Simulation summary

RPBE run on Ge2 Ru5 Ti1 V2(11-20) slab (R3m) (remark: on (11−20), nearest to V) finished: final-state energy EFS for N2 dissociation (adjacent fragments, RPBE) = -1.69 eV